DFT results

PtSnSe (space group P213, #198), temperature: 300 by Boltzmann equation in PET-MAD, on a structure that the potential relaxed and DFT didn't -> Tr(κL)/3 at room temperature (BTE, ML interatomic potential) 10.93 W/m-K, κph at room temperature along the most thermally conductive direction, from the BTE using a machine learning potential (MLP) 10.93 W/m-K, smallest eigenvalue of κ_lat (ML potential, phonon BTE, T = 300 K) 10.93 W/m-K, MLIP-based Boltzmann-transport lattice thermal conductivity anisotropy (highest/lowest direction) at room temperature 1.00, mean lattice contribution to the thermal conductivity at room temperature with all elements monoisotopic (Boltzmann equation, machine-learnt potential) 11.15 W/m-K, mean relative phonon linewidth at room temperature (BTE, machine-learning potential) 0.45 %